At the HSE06 with spin-orbit coupling level, Bi₂SF₄ (No. 160) shows a proportion of Rashba-type spin texture at the VB edge calculated with HSE06 of 100 %. At the HSE06 with spin-orbit coupling level, RbPbF₃ (No. 161) shows a proportion of Rashba-type spin texture at the VB edge calculated with HSE06 of 100 %.